orthorhombic Ti2Nb3B6 [Cmmm] was studied in r²SCAN, where its shear modulus equals 218 GPa and its Young's modulus equals 511 GPa. Within r²SCAN, orthorhombic Ca2Cu2Sn3 [Cmcm] is found to have a shear modulus of 37 GPa and a Young's modulus of 93 GPa. tetragonal Hf3Si2 [P4/mbm] was studied in r²SCAN, where its shear modulus equals 105 GPa and its Young's modulus equals 256 GPa. orthorhombic Mg2AlSbN4 [Pmn2_1] was studied in r²SCAN, where its shear modulus equals 79 GPa and its Young's modulus equals 201 GPa. Within r²SCAN, Ti3Al3C [Fd-3m] is found to have a shear modulus of 99 GPa and a Young's modulus of 240 GPa. Within r2SCAN+U, tetragonal CdMnSnO4 [P4_122] is found to have a shear modulus of 44 GPa and a Young's modulus of 120 GPa. Sr2CaCu6(BO3)6 [C2] was studied in r2SCAN+U, where its shear modulus equals 34 GPa and its Young's modulus equals 90 GPa. Within r2SCAN+rVV10, zincblende MgSe is found to have a shear modulus of 17 GPa and a Young's modulus of 46 GPa.